Simulation summary

According to HSE06, N on O's site with added H near the interface of amorphous Al2O3 on amorphous InGa3Zn2O8 (2.5 Å into the amorphous InGa3Zn2O8 from interface 1) (remark: one site in one model; a metastable level; the glass itself may hold the carrier; the passivant doesn't stay bonded at the defect; includes a wider rearrangement of the stack; an unsure charge correction; this method missed its lab check) has a (+6/+5) charge transition level above the a-InGa₃Zn₂O₈ VBM of 2.15 eV, a (+5/+4) charge transition level above the a-InGa₃Zn₂O₈ VBM of 2.15 eV, a (+4/+3) charge transition level above the a-InGa₃Zn₂O₈ VBM of 2.47 eV, a (+3/+2) charge transition level above the a-InGa₃Zn₂O₈ VBM of 2.47 eV and a (+2/+1) charge transition level above the a-InGa₃Zn₂O₈ VBM of 2.55 eV. According to HSE06, gallium on the hafnium site near the interface of a-HfO₂ on a-InGa₃Zn₂O₈ (6.1 Å into the amorphous HfO2 from interface 1, at a site bonded to 7 O) (remark: one site in one model; a metastable level; includes a wider rearrangement of the stack; involves a charge at which the stack's own anions bond to each other; this method missed its lab check) has a (+1/0) charge transition level above the a-InGa₃Zn₂O₈ VBM of 2.17 eV, a separation between the amorphous InGa₃Zn₂O₈ conduction-band edge and the +1/0 trap level, EC − Et of 0.69 eV, a (+1/0) charge transition level above the a-HfO₂ VBM of 1.65 eV and a separation between the amorphous HfO₂ conduction-band edge and the +1/0 trap level, EC − Et of 3.90 eV.